Calculated properties

ωB97X-D3(BJ) predicts that gaseous WCl5(OiPr)⁺ (doublet, cation of: pentachloro(isopropoxo)tungsten) (remark: the ion is at best metastable) has a maximum Hirshfeld spin population on a single Cl atom of 0.54 and a Hirshfeld spin on the isopropoxo ligand of 0.00. ωB97M-V//ωB97X-D3(BJ) predicts that the gas-phase dissociation Zr(vinyl)Cl3⁻ → Zr(vinyl)Cl2 + Cl⁻ (remark: not checked against measurements) has an energy of dissociation at 0 K of 2.67 eV. HSE06 on r²SCAN+rVV10 geometries gives a 4-layer stack of BN in Ab Bc Cb Ba stacking (sites lettered from the bottom, anions in capitals) (remark: not checked against measurements) a CBM weight on layer 1 from the bottom of 10 %, a CBM weight on layer 2 from the bottom of 34 %, a CBM weight on layer 3 from the bottom of 40 % and a CBM weight on layer 4 from the bottom of 15 %. r²SCAN on r²SCAN+rVV10 geometries gives a free-standing (11-20) film of 10 cation layers cut from wurtzite (P63mc) ZnO (with 2 H2O taken up on each face per 29 Å² cell) (remark: not checked against measurements; sensitive to the arrangement of H) an absolute vacuum-level difference between the two surfaces of 0.02 eV. rev-vdW-DF2 predicts that the elementary step NHNH* + * → NHN* + H* on Mo(110) (remark: this method missed its lab check) has a forward barrier E_a,fwd, referenced to the adsorbed reactant of 1.17 eV and an energy of the activated complex relative to the reactant in the gas phase of -2.55 eV. DFT-r2SCAN gives an In atom (bonded to 6 O; 3.87 Å from the defect) at an O vacancy (charge +2; the missing O was bonded to 1 In and 3 Zn; nearest metals Zn at 1.9 Å, Zn at 2.1 Å, In at 2.6 Å, Zn at 2.9 Å and Ga at 3.3 Å) in a-InGaZnO4 (cooling rate 270 K/ps) (remark: not checked against measurements; a learned potential made the glass; includes a lasting rearrangement of the glass; without the cell's charged background, about 0.2 eV higher per unit of positive charge; with the core hole its sign may differ) an initial-state In 1s core-level binding energy shift relative to the In average in the defect-free film of -0.22 eV and an In 1s binding energy shift without final-state effects, relative to the same atom in the absence of the defect of -0.35 eV. DFT-HSE06 gives substrate-free 1L 2H-MoTe2 with one Cu adatom (remark: the same atoms are lower as another defect; such sites, shapes and spins missed their lab check) a total spin magnetization for charge state +1 of 0.0 μ_B, a d_NN(Cu–Te), q = +1 of 2.49 Å, a Δz of Cu above the outermost atomic plane (q = +1) of 1.23 Å, a net atomic charge of Cu from Bader analysis, charge state +1 of 0.29 e, a total spin magnetization for charge state 0 of 1 μ_B and a d_NN(Cu–Te), q = 0 of 2.51 Å. optB88-vdW//rev-vdW-DF2 predicts that MoH2(cyclo[CCHCHCHCH])Cp adsorbed on Si-terminated Mo3Si(110) (remark: the same calculation in rev-vdW-DF2 missed its lab check) has a formation energy, ΔE_form, using solid Mo, CH4 gas and H2 gas as references of 9.32 eV. optB88-vdW//r²SCAN+rVV10 predicts that the reaction [C5H7O2]* + Ru(tmm)(CO)3 → [C5H7O2]Ru(tmm)(CO)2* + CO (Ru(tmm)(CO)3 = tricarbonyl(trimethylenemethane)ruthenium) at a full inhibitor layer of acetylacetone (enol) (bound by Hacac + OH* → C5H7O2* + H2O; 3.1 per nm²), less one molecule per cell, on amorphous Ta2O5 with 4.7 OH per nm² (1.27 nm² cell) (remark: not checked against measurements; one patch of a glass that a learned potential made; the slab has a lower form) has an E_TS relative to the separated reactants of 0.68 eV, an E_TS − E_IS, with the adsorbed state as initial state (IS) of 1.75 eV, a ΔE_rxn (separated reactants → adsorbed products) of 0.22 eV and an overall reaction energy, separated reactants to separated products of 0.52 eV. ωB97M-V//r²SCAN+rVV10 gives adsorption of MoO2Cl2 on bare hexagonal La2O3(0001) (adsorbed as the whole molecule, 0.83 per square nanometre) (remark: not checked against measurements) an E_slab+ads − E_slab − E_ads,free of -2.52 eV. r²SCAN-D4/SMD//B3LYP-D4 predicts that Si(NH2)3(NHSi(NH2)3) + H2O → Si(NH2)4 + Si(OH)(NH2)3 (in water) (1 mol dm⁻³ in pure water, undissociated forms, no explicit solvent) (remark: checked against only a few measurements) has a ΔG of reaction (25 °C) of -46.1 kJ/mol. RPBE ΔSCF on r²SCAN+rVV10 geometries predicts that an O atom (bonded to H and C; donating an H bond to N) of intact adsorbed EtCOOH on bare TiN(100) (coverage 0.86 per nm²) (remark: its lab check passed, but had no case like this; at best metastable, as a reacted form is lower; the hole is probably overscreened in this small cell) has an O 1s core-electron binding energy (CEBE) from E_F on a scale anchored to one measured line of 533.64 eV. transition-state theory on r²SCAN+rVV10 gives bis(cyclopentadienyl)dihydridomolybdenum adsorbed on model native oxide of W: a-WO3, 4.1 OH nm⁻² (slab cell with a surface area of 1.46 nm²) (remark: not checked against measurements; one patch of a glass that a learned potential made) an E_a(molecular desorption, 250 °C) in the Arrhenius rate law of 1.21 eV, a log10 A (s⁻¹), molecular desorption, 250 °C of 17.6, a lg(k_des/s⁻¹), molecular desorption, T = 150 °C of 3.1, a lg(k_des/s⁻¹), molecular desorption, T = 250 °C of 5.9, a lg(k_des/s⁻¹), molecular desorption, T = 350 °C of 7.8 and a lg(k_des/s⁻¹), molecular desorption, T = 450 °C of 9.1. DFT-PBEsol gives the band of the symmetric Mo-O stretch of O bonded to Mo (one mode per cell) at the reacting site after the step O-H* + MoO2Cl2 → O-MoO2Cl* + HCl on Si(100)-(2×1) with coadsorbed OH and H (one pair per dimer, all OH along one edge of the dimer row) (A_cell = 1.2 nm²) (remark: not checked against measurements; the product may have lower forms) an IR intensity per cell with the field normal to the surface of 0.4 km/mol. r²SCAN+rVV10 gives the reaction Al* + 3 F* + 2 H2(g) → Al vacancy + AlH2F(g) + 2 HF(g) at a top Al atom (originally bonded to 3 F and 3 O) on fluorinated α-Al2O3(0001), with 10.2 F per nm² (in a rebuilt form of the surface, 1.37 nm² cell) (remark: this method missed its lab check on which materials etch; the starting site has a lower form; the surface has many rebuilt forms, and lower ones may exist) a ΔE_overall per atom removed of 8.19 eV. DFT-HSE06 predicts that a Si atom (bonded to 4 O at 1.62 to 1.64 Å; 5.4 Å from the defect's centre; 4.0 Å into the amorphous SiO2 from the interface) at interstitial H (charge +1; 4.7 Å into the amorphous SiO2 from the interface) in a stack of SiO2 on Si(001) under 1.5% biaxial tension (remark: one small model of the interface) has a silicon partial atomic charge (IAO scheme, ground state) of 1.86 e. transition-state theory on optB88-vdW//r²SCAN+rVV10 gives the reaction BuSH → SH* + C4H9* (BuSH = butanethiol) on bare (111) face of copper (0.88 nm² slab cell, gas phase at 10 Pa) (remark: r2SCAN+rVV10 missed its lab check on sticking probabilities; with estimated vibrations) a log10 of the surface reaction rate constant relative to the adsorbed state, k in s⁻¹, T = 250 °C of 3.2. transition-state theory on r²SCAN+rVV10 predicts that the reaction MoOCl4 → MoOCl3* + Cl* at a full inhibitor layer of trimethoxy(propyl)silane (bound by Si(nPr)(OMe)3 → SiC5H13O2* + CH2O* + ½ H2; 2.0 per nm²), less one molecule per cell, on bare W(110) (1.48 nm² cell, gas at 10 Pa) (remark: not checked against measurements; an unconfirmed saddle; other bonds change too; the reference layer relaxed to a lower form; with estimated vibrations) has a log10 of the first-order pre-exponential factor for reaction of the adsorbed species in s⁻¹ at 400 °C of 13.2 and a log10 of the surface reaction rate constant relative to the adsorbed state, k in s⁻¹, T = 400 °C of 12.4. RPBE predicts that S substituting for Ni at the coincidence interface of Pnma NiSi(010) with Ta-terminated WC-type TaN(0001) (one solute atom per 1.42 nm², matched at 5:19 surface cells, rotated by 7.4°, TaN strained by 3.5% and -3%) (remark: not checked against measurements; an idealized interface, with no sites tried inside the TaN) has an impurity segregation energy at the most favourable site with respect to a substitutional lattice site in bulk NiSi (negative = exothermic) of -2.47 eV. DFT-PBEsol gives the Σ83 (735)[11-2] symmetric tilt grain boundary in rock-salt MgO (remark: from thin grains and few k-points, so it can be tenths of an eV off; the two grains' band edges are offset, which narrows the gap) a theoretical bandgap of 2.81 eV. r²SCAN+rVV10 gives the tetragonal polymorph of Hf0.5Zr0.5O2 (P42/nmc) with germanium replacing 6.25% of the host cations (epitaxial constraint: polar phase (111), biaxial strain +2%, orientation of lowest energy for this phase, 1 SQS, Hf15Zr15Ge2O64) (remark: the tetragonal cell is distorted, and is tetragonal only on average) an average QTAIM atomic charge of Ge of 2.49 e, an average QTAIM atomic charge of Hf of 2.73 e, an average QTAIM atomic charge of Zr of 2.70 e and an average QTAIM atomic charge of O of -1.35 e. transition-state theory on ωB97M-V//PBE0-D3(BJ) predicts that the gas-phase reaction TaEt5 + H2O → TaEt4(OH) + C2H6 (remark: not checked against measurements; the barrier from the reactants' complex may be much higher) has a common logarithm of the pseudo-unimolecular rate constant in s⁻¹ at 200 °C with the co-reactant at 100 Pa of 0.3, a common logarithm of the pseudo-unimolecular rate constant in s⁻¹ at 300 °C with the co-reactant at 100 Pa of 0.6 and a common logarithm of the pseudo-unimolecular rate constant in s⁻¹ at 400 °C with the co-reactant at 100 Pa of 0.9. ωB97M-V/SMD//B3LYP-D4 gives water attack on cluster-modeled SiCN (Si(NH2)3-NHSi(CH3)3) with Si-N bond rupture in aqueous solution (pure water, 3 explicit water molecules added, via the associative pathway) (remark: this method missed its lab check; the change with temperature is unreliable; ωB97M-V's Si-N barriers are far below those from measured etch rates) an effective activation Gibbs energy at 80 °C (maximum rise above the lowest preceding minimum, reactants included) of 88.2 kJ/mol, a log10 of the reaction rate per bond in 1/s from the Eyring equation for pure water at 80 °C of -0.2, an effective activation Gibbs energy at 160 °C (maximum rise above the lowest preceding minimum, reactants included) of 102.7 kJ/mol and a log10 of the reaction rate per bond in 1/s from the Eyring equation for pure water at 160 °C of 0.6. DD-r²SCAN gives substitutional carbon on the oxygen site adjacent to substitutional magnesium on the hafnium site (CO–MgHf) in HfO2 (space group Pca21, No. 29) (most stable configuration of each charge state) (remark: the supercell may bias an open shell's anisotropy; not checked against measurements) a biaxial strain coefficient of the formation energy ((001) plane, tensile strain positive) in charge state +1, Fermi energy at the valence-band maximum of -25 meV/% and a slope of defect formation energy vs. tensile strain, uniaxial stress along [100], charge +1, Fermi level at the valence band edge of 37 meV/%.